{"formula": "Ni1 Ta3", "sg": "No. 223", "case": "Co(Ni), on 1 of 8 sublattice sites", "xc": "DFT (r2SCAN)", "substitution energy E_sub [eV]": 0.09}
{"formula": "As5 Ga3 In3 Sb1", "sg": "No. 25", "case": "P(Sb), on 1 of 4 sublattice sites", "xc": "DFT (r2SCAN)", "substitution energy E_sub [eV]": -0.55}
{"formula": "Ca1 O3 Ru1", "sg": "No. 182", "case": "Na(Ca), on 1 of 6 sublattice sites", "xc": "AM05", "remark": "doubtful: it includes the strain energy of another functional's geometry", "substitution energy E_sub [eV]": 3.20}
{"formula": "S5 Te1 Ti3", "sg": "No. 156", "case": "Sb(Te), on 1 of 4 sublattice sites", "xc": "DFT (r2SCAN)", "remark": "doubtful: it includes the strain energy of another functional's geometry", "substitution energy E_sub [eV]": 0.90}